At the LDA level, hexagonal In2MnZr6 (No. 189) shows a mean density of states in a window of roughly ±0.4 eV centred on E_F of 1.077 states/eV per atom.
According to MS-B86bl, the neutral Sc self-interstitial (Sc_i) in cubic Sc6Mg2N (No. 225) (36-site supercell) has a mean density of states in a window of roughly ±0.4 eV centred on E_F of 1.031 states/eV per atom.
According to r2SCAN, a substitutional Ir impurity at the Ni site (Ir_Ni) in Cu3Au-type Ni3Mn (on 1 of 24 sublattice sites) has a mean density of states in a window of roughly ±0.4 eV centred on E_F of 0.692 states/eV per atom, a spin polarisation in the vicinity of the Fermi level of -18.75 %, a total magnetization of the cell of 43.54 Bohr magnetons and a largest atomic spin magnetic moment of 3.624 Bohr magnetons.
At the mBEEF level, Sc2Cu4AlGa5 (Cmmm) shows a mean density of states in a window of roughly ±0.4 eV centred on E_F of 0.289 states/eV per atom.
According to LDA, Ge3Si6C (Imm2) has a mean density of states in a window of roughly ±0.4 eV centred on E_F of 0.071 states/eV per atom.
According to r2SCAN, the rhombohedral Co2Se3(0001) surface (No. 167) (d_slab = 5.2 Å) has a mean density of states in a window of roughly ±0.4 eV centred on E_F of 0.553 states/eV per atom, a spin polarisation in the vicinity of the Fermi level of -8.09 % and a largest atomic spin magnetic moment of 2.192 Bohr magnetons.
At the LDA level, tetragonal VNb2HfC4 (No. 139) shows a mean density of states in a window of roughly ±0.4 eV centred on E_F of 0.429 states/eV per atom.
According to r2SCAN, the neutral Mg vacancy (V_Mg) (8-fold site) in tetragonal GaAu3Mg4 (No. 123) (32-site supercell) (remark: doubtful) has a mean density of states in a window of roughly ±0.4 eV centred on E_F of 0.271 states/eV per atom.
According to PBEsol, a neutral Ag-on-Sc antisite (14-fold site) in Sc4Ag2ZnAl (R-3m) (32-atom cell) has a mean density of states in a window of roughly ±0.4 eV centred on E_F of 0.866 states/eV per atom.
At the HSE12s level, Ta substituting for W in Nb2WTiSi4 (Pmm2) (1 in 4) shows a mean density of states in a window of roughly ±0.4 eV centred on E_F of 0.357 states/eV per atom.
At the PBEsol level, a substitutional Sb impurity at the P site (Sb_P) in hexagonal ZrHfAsP (No. 186) (on 1 of 8 sublattice sites) shows a mean density of states in a window of roughly ±0.4 eV centred on E_F of 0.283 states/eV per atom.
At the HSE06 level, a substitutional Si impurity at the Ga site (Si_Ga) in NaCl-type GaTe (on 1 of 27 sublattice sites) (remark: doubtful) shows a mean density of states in a window of roughly ±0.4 eV centred on E_F of 0.435 states/eV per atom.
According to PBEsol, the neutral Ni vacancy (V_Ni) (site 4 of 4) in tetragonal Ni9PdPt2 (No. 123) (48-site supercell) has a mean density of states in a window of roughly ±0.4 eV centred on E_F of 1.498 states/eV per atom, a spin polarisation in the vicinity of the Fermi level of -53.82 %, a total magnetization of the cell of 28.08 Bohr magnetons and a largest atomic spin magnetic moment of 0.773 Bohr magnetons.
At the r2SCAN+SOC level, the neutral Ir vacancy (V_Ir) in tetragonal Al3RhIr2 (No. 123) (24-site supercell) shows a mean density of states in a window of roughly ±0.4 eV centred on E_F of 0.255 states/eV per atom.
According to PBEsol, the neutral La vacancy (V_La) in tetragonal Ag2LaO4 (No. 88) (28-site supercell) has a mean density of states in a window of roughly ±0.4 eV centred on E_F of 0.345 states/eV per atom.
According to r2SCAN+rVV10+SOC, a substitutional Cl impurity at the Se site (Cl_Se) in hexagonal ordered ScSe0.5S0.5 (No. 194) (on 1 of 8 sublattice sites) has a mean density of states in a window of roughly ±0.4 eV centred on E_F of 0.413 states/eV per atom.